Simulation summary

| Compound | System | Functional | Remark | Adsorption energy of the reacted state relative to the gas-phase molecule (negative if exothermic) [eV] |
|---|---|---|---|---|
| 1,3-dimethylimidazol-2-ylidene adsorbed on Ru(0001), with a full layer of H in fcc hollows | coverage 0.99 per nm², reacted: C5H9N2 (with H from the surface, unbound) | vdW-DF2 | not checked against measurements; other products may be lower | -1.58 |